Formula  System  Theory  Remark  Result
O interstitial at the asymmetric 22° (10 -9 -1 7)/(5 -11 6 7) grain boundary in hcp Ru  number 85 of 136 candidate sites, most stable first, ranked by a machine-learned force field, solute areal density 0.84 nm⁻²  DFT (r2SCAN)  not checked against measurements  segregation energy from its most stable site in bulk Ru (negative if bound) -0.94 eV
Al single atom + V_S(top) + V_S(bottom), nearest pair, in free-standing 1T-HfS2 monolayer  -  rev-vdW-DF2 on r2SCAN+rVV10 geometries  the same calculation in r2SCAN+rVV10 missed its lab check  binding energy (at its deepest site, against the free atom, positive if bound) 2.66 eV; energy relative to the free atom (at the transition state for passing through) -1.76 eV; energy relative to an adatom on the pristine sheet (at its deepest site) -0.19 eV; energy relative to an adatom on the pristine sheet (at the transition state for passing through) 0.72 eV
clean W(110)  HfCl4 adsorbed on a full inhibitor layer of butanoic acid (bound by nPrCOOH → C4H7O* + O* + ½ H2; 4.0 per nm²), less one molecule per cell,, 1.48 nm² surface unit cell  r2SCAN+rVV10  -  shortest distance from the molecule's Cl to the surface's W 2.56 Å; shortest distance from the molecule's Hf to an inhibitor's O 2.13 Å; height of the precursor's Hf above the undisturbed layer's top heavy atom -2.2 Å; net Bader charge of the adsorbed molecule -0.01 e
2-atom Ag cluster on H-covered Si(100)-(2×1), each dimer atom bearing one H  lowest-energy structure found, unreacted with the surface  rev-vdW-DF2  the same calculation in r2SCAN+rVV10 missed its lab check  binding energy per atom against isolated adatoms (positive if bound) 0.40 eV; energy to detach one atom as an isolated adatom 0.80 eV; energy per atom relative to the bulk metal 1.37 eV; binding energy per atom against free atoms (positive if bound) 1.40 eV
extra La atom in FSG dielectric (SiOF) (7% F)  in charge state +3, EF = (E_VBM + E_CBM)/2, averaged over the most favourable site per cell  r2SCAN+rVV10 on r2SCAN geometries  not checked against measurements; the glass is a bond-switching model  solution energy (against bulk La) 0.03 eV; solution energy (against a free La atom) -4.18 eV
interstitial hydrogen in amorphous indium gallium oxide (In:Ga = 2:1)  total charge -1, r(H–In)₁ = 1.91 Å, r(H–In)₂ = 1.93 Å, r(H···O) = 2.54 Å to the nearest O  DFT (r2SCAN)  a learned potential made the glass; this method's wavenumbers just missed their lab check  highest harmonic wavenumber of H 1340 cm-1; Bader charge of H -0.46 e
amorphous gallium-zinc oxide (1:2 Ga:Zn)  Zn atom (bonded to 4 O; 3.14 Å from the defect) at an O vacancy (charge +2; the missing O was bonded to 1 Ga and 3 Zn; nearest metals Ga at 2.1 Å, Zn at 2.2 Å, Zn at 2.4 Å, Zn at 3.1 Å and Zn at 3.1 Å)  DFT (r2SCAN)  such values missed their lab check; a learned potential made the glass; the sign means little, as η is near 1  quadrupole coupling C_Q of ⁶⁷Zn -20.0 MHz; field-gradient asymmetry η 0.93
free-standing Hf0.5Zr0.5O2 slab (parent phase: antipolar orthorhombic Pbca, orientation: (211), cation layers: 5)  indexed using lattice parameters 10.0, 5.2 and 5.1 Å, alternating planes of hafnium and zirconium, uptake of 4 H2O per 90 Å² cell on each face  r2SCAN+rVV10  not checked against measurements; sensitive to the arrangement of H; the k-mesh can miss a band edge  ionisation energy (face with the higher vacuum level) 6.66 eV; ionisation energy (face with the lower vacuum level) 6.29 eV; electron affinity (face with the higher vacuum level) 2.29 eV; electron affinity (face with the lower vacuum level) 1.92 eV; calculated band gap (counting any surface states) 4.37 eV